Compound  Space group  Case  Theory  Remark  DFT-RPBE O<sub>2</sub> dissociation barrier starting from the gas-phase molecule [eV]
intermetallic K<sub>2</sub>MgAu<sub>9</sub>  P2/m  (0 0 1) surface  RPBE  on the KAu side of (001), with the saddle 0.45 eV below the gas  0.00